{"compound": "MnIn2O4", "space_group": "Fd-3m", "method": "DFT (PBEsol)", "maximum atom-resolved spin moment [μ_B]": 3.933}